Crystal  Method  Remark  Result
Si₀.₅₃₁₂₅Ge₀.₃₄₃₇₅Sn₀.₁₂₅/Ge on Si₀.₃₁₂₅Ge₀.₆₈₇₅(001)  HSE06 + SOC  -  conduction band offset E_c(Ge) − E_c(Si₀.₅₃₁₂₅Ge₀.₃₄₃₇₅Sn₀.₁₂₅) 0.188 eV; valence band offset E_v(Si₀.₅₃₁₂₅Ge₀.₃₄₃₇₅Sn₀.₁₂₅) − E_v(Ge) -0.242 eV; calculated band gap E_g of Si₀.₅₃₁₂₅Ge₀.₃₄₃₇₅Sn₀.₁₂₅ 0.753 eV; calculated band gap E_g of Ge 0.699 eV
PbTiO₃/KNbO₃ on SrTiO₃(001)  a dielectric-dependent hybrid + SOC  this method failed a lab check: barrier for electrons  conduction band offset E_c(KNbO₃) − E_c(PbTiO₃) -0.537 eV
La₀.₅Bi₀.₅Al₀.₇₅In₀.₂₅O₃/K₀.₅Ag₀.₅SbO₃ on K₀.₅Ag₀.₅SbO₃(001)  a dielectric-dependent hybrid + SOC  this method failed a lab check: barrier for electrons  conduction band offset E_c(K₀.₅Ag₀.₅SbO₃) − E_c(La₀.₅Bi₀.₅Al₀.₇₅In₀.₂₅O₃) -3.109 eV
In₀.₆₂₅Al₀.₃₇₅As₀.₉₃₇₅Sb₀.₀₆₂₅/InAs on InAs(110)  HSE06 + SOC  -  conduction band offset E_c(InAs) − E_c(In₀.₆₂₅Al₀.₃₇₅As₀.₉₃₇₅Sb₀.₀₆₂₅) -0.345 eV; valence band offset E_v(In₀.₆₂₅Al₀.₃₇₅As₀.₉₃₇₅Sb₀.₀₆₂₅) − E_v(InAs) -0.045 eV; calculated band gap E_g of In₀.₆₂₅Al₀.₃₇₅As₀.₉₃₇₅Sb₀.₀₆₂₅ 0.690 eV; calculated band gap E_g of InAs 0.300 eV